Calculated properties

| Crystal | Case | Functional | Remark | Result |
|---|---|---|---|---|
| thermal ALD of CuAl2 on Al/Cu-terminated θ-CuAl2(101) from Cu(hfac)(vtms), then Al(CH3)3 | doses: 10 Pa for 2 s then 100 Pa for 10 s, with 5 s purges, hfac: hexafluoroacetylacetonate, vtms: vinyltrimethylsilane, SiC5H12 | a mean-field microkinetic model on RPBE//rev-vdW-DF2 (worse than guessing on published processes) | this model missed its lab check; the precursor already loosens a ligand as it lands; the model has no sink for the precursor's carbon, so any that stays limits growth; saturation is unsure, as dense layers rebuild the surface; no growth of CuAl2, with solid C favoured; that may be false, as this functional puts deposition too far uphill; the co-reactant alone keeps depositing its own metal | net areal density of Al atoms added per cycle at 300 °C 0.30 atoms/nm²; net areal density of Cu atoms added per cycle at 300 °C 0.00 atoms/nm² |
| thermal ALD of RuAl on Al/Ru-terminated RuAl(110) from [RuCl2(CO)3]2, then AlH(CH3)2 | doses: 10 Pa for 2 s then 100 Pa for 10 s, with 5 s purges | a mean-field microkinetic model on r2SCAN+rVV10//rev-vdW-DF2 (worse than guessing on published processes) | this model missed its lab check; growth from the precursor alone may be false; the model has no sink for the precursor's carbon, so any that stays limits growth; saturation is unsure, as dense layers rebuild the surface; the slab's lower magnetic state isn't used; the cycles deposit an excess of the co-reactant's metal, off the film's composition, with solid C favoured; the co-reactant alone keeps depositing its own metal | net areal density of Al atoms added per cycle at 300 °C 470 atoms/nm²; net areal density of Ru atoms added per cycle at 300 °C 0.83 atoms/nm² |
| thermal ALD of ZrAl3 on Al-terminated D023-ZrAl3(110) from Zr(N(CH3)2)3Cp, then Al(CH3)3, then H2 | doses: 10 Pa for 2 s then 100 Pa for 10 s then 100 Pa for 10 s, with 5 s purges | a mean-field microkinetic model on RPBE//rev-vdW-DF2 (worse than guessing on published processes) | this model missed its lab check; the model has no sink for the precursor's carbon, so any that stays limits growth; no growth of ZrAl3; that may be false, as this functional puts deposition too far uphill | net areal density of Al atoms added per cycle at 100 °C 0.00 atoms/nm²; net areal density of Zr atoms added per cycle at 100 °C 0.00 atoms/nm² |
| AB-type thermal ALD process for Ni₂Al₃ (A = Ni(CO)₄, B = AlH₃(N(CH₃)₃)) on Ni₂Al₃(101̄1) with Al termination | doses: 10 Pa for 2 s then 100 Pa for 10 s, with 5 s purges | a mean-field microkinetic model on rev-vdW-DF2 (worse than guessing on published processes) | this model missed its lab check; growth from the precursor alone may be false; the model has no sink for the precursor's carbon, so any that stays limits growth; saturation is unsure, as dense layers rebuild the surface; unlimited, CVD-like growth from an endless supply of gas, off the film's composition, with solid C favoured; the co-reactant alone keeps depositing its own metal | net areal density of Al atoms added per cycle at 200 °C 1.7e+06 atoms/nm²; net areal density of Ni atoms added per cycle at 200 °C 47 atoms/nm² |
| thermal ALD of CuAl on Al/Cu-terminated η2-CuAl(001) (axes b < c < a) from Cu(dmap)2, then AlCl3, then H2 | doses: 10 Pa for 2 s then 100 Pa for 10 s then 100 Pa for 10 s, with 5 s purges, dmap: 1-dimethylamino-2-propoxide | a mean-field microkinetic model on RPBE//rev-vdW-DF2 (worse than guessing on published processes) | this model missed its lab check; growth from the precursor alone may be false; the precursor already loosens a ligand as it lands; the model has no sink for the precursor's carbon, so any that stays limits growth; saturation is unsure, as dense layers rebuild the surface; no growth of CuAl; that may be false, as this functional puts deposition too far uphill; not yet steady | net areal density of Al atoms added per cycle at 100 °C 0.00 atoms/nm²; net areal density of Cu atoms added per cycle at 100 °C 0.00 atoms/nm² |
| ABC-type thermal ALD of NiAl (A = Ni(CO)₄, B = Al(N(CH₃)₂)3, C = H₂) on NiAl(100) with Al termination | doses: 10 Pa for 2 s then 100 Pa for 10 s then 100 Pa for 10 s, with 5 s purges | a mean-field microkinetic model on optB88-vdW//rev-vdW-DF2 (worse than guessing on published processes) | this model missed its lab check; growth from the precursor alone may be false; the model has no sink for the precursor's carbon, so any that stays limits growth; saturation is unsure, as dense layers rebuild the surface; unlimited, CVD-like growth from an endless supply of gas, with solid C favoured; the amount may depend on the film's assumed reach | net areal density of Al atoms added per cycle at 400 °C 76 atoms/nm²; net areal density of Ni atoms added per cycle at 400 °C 70 atoms/nm² |